According to PET-OMAD-S (machine-learned potential), orthorhombic TaPt [Cmcm] (+1.5% biaxial strain in the (010) plane) has an E(ε) − E(0) of 8.333 meV/atom and a half-trace of the in-plane stress tensor (compression negative) of 5.444 GPa.
According to PET-MAD-S 1.6 (machine-learned potential), tetragonal platinum(II) sulfide [P42/m] (-3% uniaxial strain along [110]) has an E(ε) − E(0) of 6.957 meV/atom and a tension-positive uniaxial stress of -4.211 GPa.